Calculated properties

Crystal, Space group, Case, Method, Remark, Result
aqueous [Pt(NH3)2(H2O)2]²⁺ ion, -, "square-planar geometry, singlet state", ωB97M-V/SMD//B3LYP-D4 with 12 explicit outer waters, -, Σq_IAO(outer H2O) 0.45 e
"acetic acid adsorbed on amorphous Si2N2O with 1.7 NH2, 3.4 OH and 3.4 NH per nm²", -, "coverage 0.85 per nm², intact", rev-vdW-DF2//r2SCAN+rVV10, "not checked against measurements; one small patch, and a learned potential made the glass; the surface is metastable, as it has a lower form", "energy of adsorption, negative when adsorption is favorable -0.97 eV"
NH3* → NH2* + H* step on the Al-terminated γ-TiAl(110) slab, -, -, rev-vdW-DF2, -, d(N–H) at the transition state for the bond being cleaved 1.46 Å; TS imaginary mode frequency with a frozen slab (absolute value) 1342 cm⁻¹; net QTAIM charge on the adsorbate in the transition state -0.89 e; ΔE_ZPE‡ for the forward reaction -0.22 eV
hydroxylated monoclinic ZrO2(-111) with 4.5 bridging OH nm⁻², -, "reaction O-[C4H12NSi]* + MoO2Cl2 → O-MoOCl2(O[C4H12NSi])* at a full inhibitor layer of bis(dimethylamino)dimethylsilane (bound by SiMe2(NMe2)2 + H* → SiC4H12N* + C2H7N; 2.3 per nm²), 1.33 nm² surface unit cell, gas-phase pressure of 10 Pa", transition-state theory on optB88-vdW//r2SCAN+rVV10, "not checked against measurements; from a constrained structure, not a true saddle; the reference layer relaxed to a lower form; the top may be a constrained point on the way into the layer; with estimated vibrations", log10 of the rate constant from the adsorbed state in s⁻¹ at 400 °C -2.9
Si4O5N2 in non-crystalline form, -, "reaction Si-O + H2O → Si-OH + H-O of one molecule with one Si-O bond, at one Si–O–Si linkage of 94°, 1.64 Å breaking bond selected for a low-energy saddle point, target Si bonded to 3 O and 1 N, leaving O to 2 Si", r2SCAN on r2SCAN+rVV10 geometries, not checked against measurements; a learned potential made the glass, relative energy ΔE of the reactant complex (free gas + empty glass = 0) -0.39 eV
W(110) (clean surface), -, "reaction AcOH → C2H3O2* + H* (by C-H scission; AcOH = acetic acid), 1.13 nm² of surface per supercell", optB88-vdW//r2SCAN+rVV10, not checked against measurements, "reaction energy with the products still adsorbed and the surface annealed, referenced to the separated reactants -1.75 eV"
molybdenum (Mo), "Im-3m, no. 229", "freestanding 0.67-nm-thick (110)-oriented thin film, 3-atomic-layer slab, ordered F adsorption on the top side at a coverage of 7.1 × 10¹⁴ atoms/cm²", DFT-r2SCAN, -, adsorbate height h_F measured from the film's topmost atom 1.54 Å; d_min(F_ads–Mo) 2.11 Å
am-InGaZnO4, -, "O atom (neighbours Ga at 1.85 Å (which has 4 O), Ga at 1.89 Å (4 O), Zn at 1.93 Å (4 O); 3.27 Å from the defect) at an O vacancy (charge +2; the missing O was bonded to 2 In and 1 Zn; nearest metals In at 2.2 Å, Ga at 2.4 Å, Zn at 2.7 Å, Ga at 3.0 Å and In at 3.0 Å), 1 eV line broadening, absolute energy scale set by the measured peak of ZnO", r2SCAN with half a core hole, such values missed their lab check; a learned potential made the glass, O K-edge absorption threshold (taken at a cross-section of 0.25 Mb) 533.13 eV; O K-edge absorption centroid position in the 528–548 eV window 539.07 eV; O K-edge NEXAFS peak energy (sole peak) 537.6 eV
oxygen-doped wurtzite AlN (6.25% of the anion sites) with 2.08% compensating cation vacancies, -, "Al47N45O3 cell, film with (0001) orientation at -1% equibiaxial strain", DFT (LDA), not checked against measurements, lattice constant a 3.058 Å; c-axis lattice constant 4.963 Å
adsorbate-free Ag(111) surface, -, "ordered monolayer of the carboxylic acid C13H26O2 (R-COOH → RCOO* + ½ H2, R = dodecyl), packing density 4.63 molecules/nm², 1 per supercell", rev-vdW-DF2, not checked against measurements, energy of reaction per attached molecule starting from the unfunctionalised substrate and the gas (negative if downhill) -1.14 eV; SAM formation energy per area vs the unfunctionalized surface and gas-phase precursor (favorable when negative) -5.3 eV/nm²; Φ_bare 4.77 eV
am-In2O3, -, "In atom (neighbours O at 2.04, 2.08, 2.19, 2.19 and 2.33 Å; nearest metal In at 3.17 Å; 2.91 Å from the defect) at interstitial H (charge +1; as a hydroxyl; nearest metals In at 2.6 Å, In at 2.8 Å, In at 2.9 Å, In at 3.2 Å and In at 3.3 Å)", r2SCAN ΔSCF, "not checked against measurements; a learned potential made the glass; without the cell's charged background, about 0.2 eV higher per unit of positive charge", indium 3d core-level binding energy minus its mean value in the film without defects 0.06 eV
elemental silicon (Si), "Fd-3m, no. 227", "ordered C-for-Si substitution (1 per 8 Si sites), electrically neutral P-43m cell of Si7C, shear loading along [11-2] on (111), fully relaxed apart from the imposed shear", DFT-r2SCAN, on a coarse k-mesh that may miss the band edges, "E_g at the highest stress reached in r2SCAN (highest filled to lowest empty state, 0 if the impurity supplies carriers) 0.00 eV"
the gas-phase reaction MoOCl4 + Si(OCH3)(OSiH3)3 → MoO(OSi(OSiH3)3)Cl3 + CH3Cl, -, second reactant: a molecular model of a methoxy group; surface modeled: silica, ωB97X-D3(BJ), "the new group bends back onto the metal, which a surface may not allow", "d(Mo–O) of the new bond in the first product 1.85 Å; Mayer's bond order for the new molybdenum-oxygen bond in the first-listed product 1.04; q_Mo (Hirshfeld, product 1) 0.88 e"
the reaction CH3I* → CH3* + I* on Ni(111), -, -, harmonic transition-state theory on RPBE//rev-vdW-DF2, -, log10 of the rate constant of the forward reaction in s⁻¹ at 200 °C 6.5; log10 of the rate constant of the forward reaction in s⁻¹ at 300 °C 7.7; log10 of the rate constant of the forward reaction in s⁻¹ at 400 °C 8.5; base-10 logarithm of the per-site reverse rate constant in s⁻¹ at 300 °C and unit coverages -1.8; log10 of the fraction of gas-phase collisions with the surface that lead to reaction at 300 °C -6.3
amorphous InZnO_x (In/Zn = 5/1), -, "In atom (bonded to 6 O; 2.62 Å from the defect) at interstitial H (charge -1; as H on metal; nearest metals In at 1.8 Å, In at 2.6 Å, In at 2.7 Å, In at 3.0 Å and In at 3.1 Å)", HSE06 on r2SCAN geometries, "such values missed their lab check, which had only other elements; a learned potential made the glass; usually not the lowest form at this charge", ¹¹⁵In C_Q -327 MHz
individual Ir atom on the (110) surface of Cu, -, -, transition-state theory on PBEsol with r2SCAN+rVV10's prefactor, "the same calculation in r2SCAN+rVV10 missed its lab check on barriers; the adatom is metastable, as it's lower once it enters or rearranges the surface; the prefactor is assumed, and may be tenfold off", Γ_ex per path for adatom exchange with a surface atom at 25 °C 4.4e+07 s⁻¹; Γ_ex per path for adatom exchange with a surface atom at 100 °C 3.8e+08 s⁻¹; Γ_ex per path for adatom exchange with a surface atom at 250 °C 4.5e+09 s⁻¹; Γ_ex per path for adatom exchange with a surface atom at 400 °C 1.8e+10 s⁻¹
filled beta-Mn-type Mo3Pt2N, -, geometry optimized at the r²SCAN level, LAK, -, "product of bulk resistivity and electron mean free path, ρ₀λ, for constant mean free path 73.0 ×10⁻¹⁶ Ω m²"
coincidence interface of RuAl(110) with Ti-terminated TiN(111), -, "13:21 surface unit cells, twist angle 11.3°, in-plane strain in TiN of 1.7% and -1.2%", RPBE, not checked against measurements; an idealized interface, "work of cleavage in RuAl, interfacial layer retained at the interface 3.51 J m-2"
aqueous Si-O hydrolysis of low-k OSG (cluster model Si(CH3)2F-OSiH3), -, "+3 explicit H2O, pure H2O, associative", ωB97M-V/C-PCM//B3LYP-D4, this method missed its lab check, "Gibbs free energy of the reactant complex relative to the separated reactants at 25 °C 33.9 kJ/mol; ΔG(separated reactants → TS1) for Si-O formation with 2 H transfers at 25 °C 116.6 kJ/mol; ΔG of the adduct intermediate with respect to the separate reactants at 25 °C 104.4 kJ/mol; relative free energy of the product complex (PC) at 25 °C, with the sum of the isolated reactants set to zero 32.6 kJ/mol"
O in an interstitial position at the (113) twin GB of C54 TiSi2, -, "Γ = 1/0.72 atoms/nm², orthorhombic axes labelled so that a < b < c", DFT-r2SCAN, not checked against measurements, lowest segregation energy relative to an interstitial site in bulk TiSi2 (negative = favored) -2.10 eV
gas-phase reaction Mo(NtBu)2(StBu)2 + H2 → Mo(NtBu)2H(StBu) + tBuSH, -, -, PBE0-D3(BJ), -, "magnitude of the imaginary vibrational frequency at the first-order saddle point 688 cm⁻¹; R(H-H) at the transition state, bond breaking 1.012 Å; r‡(Mo···S), breaking 2.662 Å; interatomic distance between sulfur and hydrogen in the transition state, for the bond that forms 1.655 Å; interatomic distance between molybdenum and hydrogen in the transition state, for the bond that forms 1.842 Å"
B at the (11-22)[1-100] symmetric tilt boundary in hexagonal close-packed Ru, -, "interstitial, 4.23 solute atoms/nm²", DFT-r2SCAN, -, shortest boron-ruthenium distance 2.10 Å; Bader charge on the boron solute -0.10 e; expansion normal to the boundary relative to the clean boundary 0.15 Å
monoclinic hafnium dioxide, "P21/c, no. 14", "Mg-Cu pair (Mg_Hf–Cu_i), lowest formation energy configuration for each q", DFT-HSE06, not checked against measurements, "defect relaxation volume in charge state -1 at E_F = E_VBM 5.2 Å³; defect relaxation volume in charge state -1 at E_F = E_CBM 5.1 Å³; rate of change of the formation energy with equibiaxial tensile strain in (001), charge -1, Fermi level at the top of the valence band -77 meV/%; strain coefficient of the formation energy for uniaxial stress along [100], tension positive, charge state q = -1, E_F = VBM -71 meV/%"
the reaction Mo(CO)4* → Mo(CO)3* + CO* on Si-terminated hexagonal MoSi2(10-11), -, -, harmonic transition-state theory on optB88-vdW//rev-vdW-DF2, the same calculation in rev-vdW-DF2 missed its lab check on barriers, log10 of the rate constant of the forward reaction in s⁻¹ at 200 °C 7.7; log10 of the rate constant of the forward reaction in s⁻¹ at 300 °C 8.8; log10 of the rate constant of the forward reaction in s⁻¹ at 400 °C 9.5; base-10 logarithm of the per-site reverse rate constant in s⁻¹ at 300 °C and unit coverages 1.7
[Au(H2O)2]⁺(aq), -, "linear coordination, spin singlet", ωB97M-V/SMD//B3LYP-D4 with no outer waters, -, highest occupied orbital eigenvalue ε_H -10.307 eV; LUMO level (possibly a diffuse orbital) 0.310 eV; continuum solvation energy -307.2 kJ/mol; μ (center-of-mass origin) 3.70 D
reaction AlH(Me-amd)* → AlH* + Me-amd* on Al-terminated RuAl(100), -, "Me-amd: N,N'-dimethylacetamidinate", rev-vdW-DF2, this method puts whole depositions too far uphill, "reaction energy E_rxn, non-interacting separate adsorbates -0.05 eV"
non-crystalline SiO2 with 4.1 surface OH groups per square nanometer, -, "MoCl5 adsorbed on a full inhibitor layer of butyltrihydroxysilane (bound by Si(nBu)(OH)3 + H* → SiC4H11O2* + H2O; 2.8 per nm²), less one molecule per cell,, 1.45 nm² surface unit cell, gas-phase pressure of 10 Pa", transition-state theory on HSE06-D3(BJ)//r2SCAN+rVV10, not checked against measurements; one patch of a glass that a learned potential made; the slab has a lower form; with estimated vibrations, "common logarithm of the fraction of sites occupied by the intact molecule at equilibrium at 400 °C, disregarding reactions -4.0"
fluorite calcium difluoride, -, "Sb-for-Ca substitution (Sb_Ca), best-case growth conditions for incorporation, μ_Sb = 0 eV and μ_Ca = -6.09 eV with the elemental standard states as zero", r2SCAN with HSE06 band edges, not checked against measurements, formation energy E_f of the defect with charge +1 for a Fermi level at the top of the valence band -4.14 eV; formation energy E_f of the defect with charge 0 for a Fermi level at the top of the valence band 2.71 eV; formation energy E_f of the defect with charge -1 for a Fermi level at the top of the valence band 9.47 eV; formation energy E_f of the defect with charge -2 for a Fermi level at the top of the valence band 16.81 eV; defect formation enthalpy with the Fermi energy at midgap 0.58 eV
CoCp2 adsorbed on Al/Co-terminated CoAl(110), -, -, r2SCAN+rVV10//rev-vdW-DF2, the same calculation in rev-vdW-DF2 missed its lab check on binding energies; the program warned about an electronic state; the slab's lower magnetic state isn't used, "G_ads (harmonic), 10 Pa, 200 °C -0.08 eV; G_ads (harmonic), 10 Pa, 300 °C 0.22 eV; G_ads (harmonic), 10 Pa, 400 °C 0.52 eV"
regular Si-N bond near the interface of Si3N4 on the polar faces of GaN, -, "1.1 Å into the amorphous Si3N4 from interface 2, the N face, (000-1), of GaN against Si3N4, total charge 0, reaction: Si-N + H2O → Si-OH + H-N", DFT-r2SCAN, one path at one site in one model; the bonds that change differ from those named; an end point may not be fully relaxed; may include a change elsewhere in the stack; the path dips below its end; not checked against measurements, relative energy of the final state (zero: separated neutral site and H2O gas molecule) -0.27 eV
S diffusion along the Σ11 (113)[1-10] symmetric tilt grain boundary in fcc Rh, -, -, DFT-r2SCAN, this method missed its lab check, "ΔE_seg (reference: most stable solute site in bulk Rh, negative = segregation favored) -0.64 eV"
gaseous Si(NHSiMe3), -, name: (trimethylsilylamido)silicon, ωB97M-V without VV10//ωB97X-D3(BJ), not checked against measurements, mean static electronic polarizability volume α′ 16.2 Å³